DFT results

Task: estimate the B2GP-PLYP-D3(BJ)//ωB97X-D3(BJ) result for e + CHF=CH → C2H2 + F+ + 2e (dissociative ionization, gas phase) (parent molecule: 2-fluorovinyl radical) (remark: not checked against measurements).
Answer: thermochemical reaction threshold ΔE(0 K) 19.22 eV